Computed values

a-Si23Ta9.5Al4O38.7N24.7 by HSE06 hybrid DFT (remark: a learned potential made the glass) -> theoretical band gap E_g including band-tail states 3.333 eV
a-Al15.5Si14.8Ta6.7O49.8N13.2 by HSE06 hybrid DFT (remark: a learned potential made the glass) -> theoretical band gap E_g including band-tail states 3.906 eV
amorphous 89.5SiO2·7.7Ta2O5·2.8Y2O3 by HSE06 hybrid DFT (remark: a learned potential made the glass) -> theoretical band gap E_g including band-tail states 5.436 eV
a-InGaZnO4 by HSE06 hybrid DFT (remark: a learned potential made the glass) -> theoretical E_g including band tails 2.69 eV
amorphous Si81La19 oxynitride with 18% N by r2SCAN meta-GGA (remark: a learned potential made the glass) -> theoretical band gap E_g including band-tail states 3.576 eV
amorphous Si48La32Mg20 oxide by HSE06 hybrid DFT (remark: a learned potential made the glass) -> theoretical band gap E_g including band-tail states 5.625 eV